Simulation summary

Within r2SCAN meta-GGA, Lu2ZnO4 (space group C2/m) is found to have a root-mean-square displacement of Lu along one axis at 0 K of 0.029 Å, a root-mean-square displacement of Zn along one axis at 0 K of 0.047 Å and a root-mean-square displacement of O along one axis at 0 K of 0.054 Å.